Simulation summary

CuGeSbTe (No. 160), using the CuGeAsTe cell parameters by r²SCAN => calculated band gap 0.00 eV
MnCo3 (No. 221) by LAK => calculated band gap 0.00 eV
ordered Sn0.6Ge0.4S2 (No. 164), -2.4% equibiaxial strain in (0001) by rVV10 => calculated band gap 0.56 eV
InAlBAs3 (Cm) by HSE06 => calculated band gap 1.02 eV
Cd5STe4 (R3m), +1.6% uniaxial strain along [1-100] by HSE06 => calculated band gap 1.10 eV
CoPtSi (F-43m), on the lattice of IrPtSi by HSE06 => calculated band gap 0.00 eV
ScNbCo4 (No. 216) by WC => calculated band gap 0.00 eV
SrCaPb2TeS3 (Pm) by LC-ωPBE => calculated band gap 6.45 eV
magnesium selenate (MgSeO4) (No. 63), using the MgMoO4 cell parameters by sX-LDA => calculated band gap 4.85 eV
TlGaPAs (R3m), on the lattice of InGaPAs by PBEsol+D3(BJ) => calculated band gap 0.00 eV
ordered In0.6Al0.4P0.4Sb0.6 (No. 160), +3% [1-100] uniaxial strain, lateral dimensions fixed by HSEsol => calculated band gap 0.00 eV
B2 RhIn, +1.6% equibiaxial strain in (110) by HSE06 => calculated band gap 0.00 eV